Simulation summary

PBE+D3(BJ) gives the (010) face of Li₃Ga₂AlO₆ (lithium gallium aluminum oxide) [C2/m] (8.6-Å-thick slab) an electron affinity of 3.0 eV. GGA-PBEsol predicts that the (110) face of beta-HgS (18.7-Å-thick slab) has an electron affinity of 5.3 eV. PW91 gives the (001) face of LiAlO₂ (lithium aluminum oxide) [P4₁2₁2] (7.9-Å-thick slab) an electron affinity of 2.6 eV. HSEsol predicts that the (010) surface of HfSnO4 [Pnc2] (9.8 Å film) has an electron affinity of 4.9 eV. HSEsol predicts that a 2D form of ordered SnSe₀.₅S₁.₅ [P3̄m1] (layer count 3) has an electron affinity of 5.1 eV. Experimentally, SnCdAs2 (I-42d) has an electron affinity of 4.9 eV. GGA-PBEsol predicts that the (110) face of chalcopyrite SnCdAs₂ (8.6-Å-thick slab) has an electron affinity of 4.3 eV. GGA-PBEsol predicts that the (100) face of ScGaO₃ (scandium gallium oxide) [C2/m] (12.5-Å-thick slab) has an electron affinity of 3.0 eV. HSE06@PBE gives a 2D form of ordered GeS₀.₅Se₀.₅ [Pmc2₁] (layer count 2) (remark: doubtful) an electron affinity of 3.2 eV.